[GLLB-SC] Sr2SnTiO6 in I4/m, -1.5% equibiaxial strain in (100): calculated band gap = 5.50 eV
[DFT-PBEsol] NiAs-type MoN in P63/mmc, +1.6% biaxial strain in the (11-20) plane: lattice constant a = 2.857 Å, lattice constant c = 5.736 Å, density = 9.130 g/cm³, mean distance to the nearest neighbour = 2.175 Å, shortest distance from N to its first shell of neighbours = 2.175 Å, longest distance from N to its first shell of neighbours = 2.182 Å [expt.: unstrained MoN (phase not stated): density 9.18 g/cm³]